Computed values

crystal; symmetry; case; theory; remark; result
Al/Ru-terminated RuAl(110) with adsorbed CH2CHCHCO; -; -; r²SCAN+rVV10//rev-vdW-DF2; "the same calculation in rev-vdW-DF2 missed its lab check; the slab's lower magnetic state isn't used"; "adsorption energy E_ads (negative = bound) -3.21 eV; ΔE_f (vs. CH4(g), H2O(g), H2(g)) 3.96 eV"
elementary step (CH3)3CNH2* → CH3C(CH2)(CH3)NH2* + H* over Mo(110) in the presence of 1.7 adsorbed PhEt molecules per nm²; -; 1.75 nm² cell, PhEt: ethylbenzene; rev-vdW-DF2; "this method missed its lab check on clean surfaces' barriers; the layer rearranges into a higher form than its reference, and a lower one may exist; the search may have missed a lower arrangement of the layer; any barrier to entering the layer is left out"; E_TS relative to the gas-phase reactant -0.26 eV
Zn3MgSe4; No. 215; strontium-for-zinc substitution (Sr_Zn), atomically ordered alloy; DD-RSH-CAM; -; "nearest-neighbor Sr-Se distance (charge state +2) 2.86 Å; distance of the Sr atom from the lattice site, charge +2 1.67 Å; nearest-neighbor Sr-Se distance (charge state 0) 2.86 Å; distance of the Sr atom from the lattice site, charge 0 0.05 Å"
amorphous In-Ga oxide (In:Ga = 1:5); -; "O atom (bonded to 3 Ga; 2.58 Å from the defect) at interstitial H (charge -1; as H on metal; nearest metals In at 1.8 Å, Ga at 2.5 Å, Ga at 2.7 Å, Ga at 2.9 Å and Ga at 3.0 Å)"; r2SCAN; "such values missed their lab check; a learned potential made the glass; usually not the lowest form at this charge"; "¹⁷O NMR quadrupolar coupling parameter C_Q 6.39 MHz; η_Q 0.04"
2H-MoS2; P63/mmc; N on S's site next to a vacancy of S, 2H polytype, at the measured lattice, charge 0, Cs but nearly C3v symmetry; PBEsol; -; average distance between the defect N atom and 3 neighboring Mo atoms 1.934 Å
4H-SiC (P63mc) with Ti on 2.78% of the Si sites (1.3×10²¹ cm⁻³); -; periodic array of neutral dopants, site beside 4 C (quasi-cubic), at the undoped r2SCAN lattice, site symmetry 3m, no spin-orbit coupling; TASK on r²SCAN geometries; "the same calculation in HSE06 missed its lab check; another form is close in energy, and other methods may prefer it; other states lie between the host-like edges"; calculated doping-induced band gap change between the host-like band edges 0.009 eV
a single Au adatom at a B step (with a triangular microfacet) of Pd(111); -; -; r²SCAN+rVV10; "this method missed its lab check on metal adatoms; the slab's magnetism may be an artefact"; ΔE_ads at the bottom of the step, from the free atom (negative for exothermic adsorption) -3.950 eV
formation of Si(CH3)2(OC(CF3)(CHC(CF3)(O)))* and CH3* from Si(CH3)3(OC(CF3)(CHC(CF3)(O)))* on the Cu(111) slab; -; -; RPBE//rev-vdW-DF2; the reactant is unbound in this method, so this means little; reaction barrier measured from the adsorbed reactant 2.09 eV
a-GaZnO (Ga:Zn = 1:5); -; "Zn atom (bonded to 4 O; 3.66 Å from the defect) at an O vacancy holding two H (charge +2; as one H on metal and a hydroxyl; the missing O was bonded to 4 Zn; nearest metals Zn at 1.9 Å, Zn at 2.0 Å, Zn at 2.4 Å, Zn at 2.7 Å and Zn at 3.5 Å)"; r2SCAN; "such values missed their lab check; a learned potential made the glass; the sign means little, as η is near 1"; "nuclear quadrupole coupling constant C_Q of ⁶⁷Zn 26.0 MHz; η_Q 0.97"
amorphous indium gallium zinc oxide with an atomic ratio of In:Ga:Zn = 1:4:1; -; "O atom (bonded to 1 In, 2 Ga and 1 Zn; 2.94 Å from the defect) at interstitial H (charge +1; as a hydroxyl; nearest metals Ga at 2.4 Å, Ga at 2.4 Å, Zn at 2.4 Å, Ga at 2.8 Å and Zn at 3.1 Å)"; HSE06 on r²SCAN geometries; "such values missed their lab check; a learned potential made the glass; the sign means little, as η is near 1"; ¹⁷O NMR quadrupolar coupling parameter C_Q -1.40 MHz
monoclinic gallium oxide; -; complex formed by a carbon-for-oxygen substitution and a sulfur-for-oxygen substitution (C_O–S_O), charge +1, spin 1/2, on the O site with 3 Ga at a mean 1.91 Å and the O site with 3 Ga at a mean 1.91 Å, about C1 symmetry, nucleus: Ga with 3 O at 1.82 to 1.88 Å and 1 C at 1.94 Å, 1.94 Å from the atom with the most spin; PBEsol on HSE06 geometries; "this charge is never the stable one; the isotropic part lacks core polarization"; "Fermi contact term for ⁶⁹Ga -32.7 MHz; ⁶⁹Ga anisotropic hyperfine parameter b (A∥ = a + 2b) 6.34 MHz"
alpha-cristobalite SiO2 (101) surface carrying 4.9 × 10¹⁴ single silanols/cm²; -; "band of the bend of OH bonded to B (mixed with the B-O stretch of OH bonded to B; the 2nd highest in wavenumber of 3 such; one mode per cell) at the reacting site before the step B-O-H* + Hf(NMe2)4 → B-O-Hf(NMe2)3* + HNMe2 (earlier: BCl3 binds at O-H and loses Cl as HCl, then H2O replaces the grafted group's Cl with OH, releasing HCl (twice)), slab model with a cell area of 1.6 nm²"; rev-vdW-DF2; not checked against measurements; integrated IR absorption intensity per cell, polarised along the surface normal 13 km/mol